Q: What does r2SCAN+rVV10 give for a SnHgK<sub>2</sub>Te<sub>4</sub>(100) slab (I-42m)?
A: The ionization potential is 5.51 eV.

Q: What does r2SCAN meta-GGA give for Ti<sub>2</sub>CaCN<sub>2</sub> (P-3m1)?
A: The average volume per atom is 11.0 A^3/atom.

Task: estimate the r2SCAN meta-GGA result for an AlBe<sub>3</sub>Mn<sub>12</sub>Nb<sub>8</sub>(11-1) slab (P2/m).
Answer: surface energy σ 2.43 J/m^2

Q: What does r2SCAN meta-GGA give for La<sub>2</sub>Ca<sub>3</sub>N<sub>4</sub> (C2/c)?
A: The calculated smallest valence-to-conduction band separation at the same k-point is 0.18 eV.

Task: estimate the r2SCAN meta-GGA result for Ti2FeCoSi (P1).
Answer: D<sub>calc</sub> 6.08 g/cm^3, energy above the convex hull of competing phases 77 meV per atom, cohesive energy per atom 5.19 eV atom⁻¹ and DOS at the Fermi level 0.69 per eV per atom

Task: estimate the r2SCAN meta-GGA result for Ba<sub>5</sub>GeN<sub>2</sub> (P2<sub>1</sub>/m) (remark: the magnetic order is undecided).
Answer: max. atomic moment 0.03 μ_B, magnetisation μ<sub>0M</sub> 0.02 T and modulus of the electron spin polarization P(E<sub>F</sub>) 4 %

Q: What does r2SCAN+U give for rutile chromium dioxide (P4<sub>2</sub>/mnm)?
A: The magnetization M is 0.67 μ_B/atom.
In experiments on CrO2 (P42/mnm), the saturation moment per atom is 0.677 μB (extrapolated to 0 K).

Task: estimate the r2SCAN meta-GGA result for InMoN2 (P63/mmc).
Answer: average volume per atom 12.9 A^3/atom

Q: What does r2SCAN+U give for W<sub>2</sub>AlMn<sub>4</sub>SiO<sub>12</sub> (P-1)?
A: The D<sub>calc</sub> is 6.91 g/cm^3.

Q: What does r2SCAN meta-GGA give for YTiN2 (C2/m)?
A: The average volume per atom is 12.0 A^3/atom.

Q: What does r2SCAN meta-GGA give for Cu<sub>8</sub>CrTi<sub>15</sub>O<sub>4</sub> (R-3m)?
A: The modulus of elasticity in shear is 88 GPa and the elastic modulus is 223 GPa.

Task: estimate the r2SCAN meta-GGA result for Ga<sub>8</sub>RhCo<sub>4</sub>Mn<sub>2</sub> (P4/mmm).
Answer: max. atomic moment 3.55 μ_B, magnetisation μ<sub>0M</sub> 0.23 T and modulus of the electron spin polarization P(E<sub>F</sub>) 35 %

Q: What does r2SCAN+rVV10 give for AuLaS (Pnma)?
A: The heat of formation is -1.56 eV atom⁻¹.

Q: What does r2SCAN+rVV10 give for Nb<sub>2</sub>Cu<sub>3</sub>N<sub>3</sub>S (P1)?
A: The heat of formation is -0.66 eV atom⁻¹.

Task: estimate the PBEsol+DMFT at 600 K with a fixed double counting, paramagnetic result for NiFeBaP<sub>2</sub> (I-4m2) (double counting: fixed, bands: pbesol, kelvin: 600).
Answer: charge gap of the paramagnetic DMFT solution 0.0 eV, ratio of the DMFT effective mass to the band mass 1.86, electronic specific heat coefficient γ per formula unit from dynamical mean-field theory 22.6 mJ/(mol K²), max. long-lived local moment m<sub>z</sub> (DMFT, PM phase) 0.91 μ_B and maximum instantaneous local moment along a single axis (DMFT) 1.94 μ_B

Q: What does r2SCAN meta-GGA give for Zr<sub>4</sub>C<sub>3</sub> (I4<sub>1</sub>32)?
A: The D<sub>calc</sub> is 6.33 g/cm^3, the energy above the convex hull of competing phases is 1 meV per atom, the cohesive energy per atom is 7.45 eV atom⁻¹ and the DOS at the Fermi level is 0.30 per eV per atom.